Calculated properties

O vacancy whose neighbors include 2 N in place of 2 O, near the interface of a-HfO₂ on a-In₂O₃, z = 0.6 Å into amorphous In₂O₃, with z = 0 at interface 1 | HISS (remark: one site in one model; a metastable level in HSE06; the glass itself may hold the carrier; includes a wider rearrangement of the stack; an unsure charge correction; the same calculation in HSE06 missed its lab check) | thermodynamic transition level ε(+6/+5) relative to the valence band maximum of amorphous In₂O₃ 2.20 eV